Simulation summary

r2SCAN ΔSCF on r2SCAN+rVV10 geometries run on a-HfO2 (6.7 OH/nm²), Hf atom (in C12H33HfN4; bonded to 4 N, and to 2 O of the surface) of reacted Hf(NEtMe)4 (turned into C12H33HfN4 (with H from the slab, on O)), surface concentration Γ = 0.42 nm⁻² (remark: not checked against measurements; one small patch, and a learned potential made the glass; other products may be lower; less sure for a transition metal in a compound) finished: Hf 4f7/2 core-level shift (CLS) referenced to Hf coordinated by 4 N in the free Hf(NEtMe)4 molecule = -0.43 eV, initial-state component of the Hf 4f7/2 CLS relative to Hf bonded to 4 N in gaseous TEMAH = 0.31 eV, screening contribution to the Hf 4f7/2 binding-energy shift relative to gas-phase tetrakis(ethylmethylamido)hafnium (Hf bonded to 4 N) = -0.74 eV
HSE06 ΔSCF on r2SCAN+rVV10 geometries run on α-cristobalite SiO2(101) with 4.9 single silanols per nm², Hf atom (in C2H3Cl2HfO2; bonded to 2 O and 2 Cl, and to 2 O of the surface) of the adsorbed product of the step O-HfCl3* + AcOH → O-HfCl2(OAc)* + HCl (earlier: HfCl4 binds at O-H and loses Cl as HCl), coverage 0.61 per nm² (remark: not checked against measurements; the product may have lower forms; less sure for a transition metal in a compound) finished: Hf 4f7/2 BE shift from Hf with 4 bonded Cl neighbors in HfCl4 vapor = -0.99 eV